Computed values

When Ba$_2$MgIn$_4$Al$_3$ (P$\bar{4}$m2) is calculated with r²SCAN, the imaginary part of the interband dielectric function at 0.5 eV is 42, the imaginary part of the interband dielectric function at 0.75 eV is 28, the imaginary part of the interband dielectric function at 1 eV is 25, the imaginary part of the interband dielectric function at 1.25 eV is 22, the imaginary part of the interband dielectric function at 1.5 eV is 25 and the imaginary part of the interband dielectric function at 2 eV is 27.
We ran r²SCAN on CaMg$_3$Ag$_2$ (P6/mmm) and found that its imaginary part of the interband dielectric function at 3 eV is 4.5 and its imaginary part of the interband dielectric function at 5 eV is 2.8.
When ordered Y$_3$SnTe$_{0.5}$Se$_{1.5}$ (C2/m) is calculated with r²SCAN+rVV10, the imaginary part of the interband dielectric function at 3 eV is 8.0 and the imaginary part of the interband dielectric function at 5 eV is 7.7.
When Mg$_2$Zn$_3$Sn (P6$_3$/mmc) is calculated with r²SCAN, the imaginary part of the interband dielectric function at 3 eV is 17 and the imaginary part of the interband dielectric function at 5 eV is 2.6.